crystal	space group	case	method	result
IrCs3O4	Pnma	double counting: following, bands: r2scan, kelvin: 600	r2SCAN+DMFT at 600 K, paramagnetic	DMFT local moment m_loc on long timescales 0.00 μB; equal-time local moment from DMFT 1.33 μB
SrCaCuP2O8	Cm	double counting: following, bands: pbesol, kelvin: 600	PBEsol+DMFT at 600 K, paramagnetic	DMFT local moment m_loc on long timescales 0.86 μB; largest instantaneous local magnetic moment along one axis from DMFT 0.94 μB